DFT results

Cu3VSe2S2 in Cmm2, +2.4% biaxial strain in the (010) plane | PET-OMAD-S+D3(BJ) (machine-learned potential) | average volume per atom: 19.1 A^3/atom
NaAs in P4/mmm | PBEsol | bulk modulus K: 47 GPa
SnSi₂Ge₃ in I4̄m2 | GFN1-xTB (tight binding) | shear modulus (VRH average): 31.52 GPa | isotropic Young's modulus in the Voigt–Reuss–Hill (VRH) scheme: 82.67 GPa | elastic modulus C11: 123.0 GPa | elastic modulus C12: 40.36 GPa | elastic modulus C13: 57.66 GPa | elastic modulus C33: 101.0 GPa
CuC₅N₃H₄S in P2₁, (001) in-plane biaxial strain of +0.5% | PBE+D3(BJ) | cell parameter a: 3.755 angstrom | length of lattice vector b: 10.61 angstrom | cell length c: 8.124 angstrom | density ρ: 2.095 g cm⁻³ | mean NN distance: 1.235 angstrom | shortest bond length from Cu to its first coordination sphere: 1.886 angstrom
SnHfSi₂O₈ in Cmmm | PBE | lowest optical phonon frequency at Γ (imaginary shown as negative): 87.95 1/cm
body-centered cubic titanium | LDA | density of electronic states g(E) within roughly 0.2 eV on either side of the Fermi level: 2.010 states/eV per atom | mean magnitude of the group velocity on the Fermi surface: 3.270 10⁵ m/s
In₂AlSb₃ in I4̄m2 | LDA | formation energy: -0.11 eV atom⁻¹
MgZnSi₂O₆ in C2/c | r2SCAN | average volume per atom: 10.9 A^3/atom